According to DFT (PBEsol), a (100) film of Ta6Ru5Rh (about 12 Å thick ({110} on the underlying tetragonal axes), with Co for the outermost Ru) has a vacuum work function of 4.3 eV.

At the PBEsol+SOC level, the orthorhombic Hg2S3Zn(100) surface (space group Cmc2_1) (18.1 Å thick) shows an E_vac − E_CBM of 4.9 eV.

According to LDA+SOC, the tetragonal AuZr(101) surface (space group P4/mmm) (9.8 Å thick) has a vacuum work function of 4.5 eV.

According to DFT (r2SCAN), the tetragonal CGe2(100) surface (space group I-4m2) (5.2 Å thick) has a N(E) within ~0.2 eV of EF of 0.520 states/eV per atom.